monoclinic HfO2, S_O–Sc_Hf center, charge 0, spin 1/2, on the O site with 3 Hf at a mean 2.08 Å, about C1 symmetry, nucleus: S with 2 O at 2.35 to 2.62 Å, 1 Sc at 2.41 Å and 3 Hf at 2.44 to 2.85 Å, part of the defect and with the most spin | PBEsol on HSE06 geometries (remark: this charge is never the stable one) | ³³S quadrupolar coupling constant CQ: -29.8 MHz | spin-up minus spin-down electron count in the atom's Voronoi cell: 0.488 electrons
GaN, Cd_Ga–S_N center, charge +1, spin 1/2, about C1 symmetry, nucleus: S with 3 Ga at 2.22 to 2.24 Å and 1 Cd at 2.40 Å, part of the defect, 3.48 Å from the atom with the most spin | HSE06 hybrid DFT | ³³S quadrupolar coupling constant CQ: 5.90 MHz | asymmetry parameter of the electric-field-gradient (EFG) tensor: 0.29 | spin-up minus spin-down electron count in the atom's Voronoi cell: 0.019 electrons | integrated p spin density inside the atomic PAW sphere: 0.015 electrons